Compound, System, Functional, q_Bader of the reacting H atom at the transition state [e], q_Bader of the reacting Al atom at the transition state [e]
Cu2O(100) with 5.6 bridging OH per nm² (a model of copper's native oxide), "reaction O-H* + AlMe2(OiPr) → O-AlMe2* + iPrOH (AlMe2(OiPr) = isopropoxodimethylaluminium), 1.43 nm² cell", r2SCAN+rVV10, 0.61, 2.45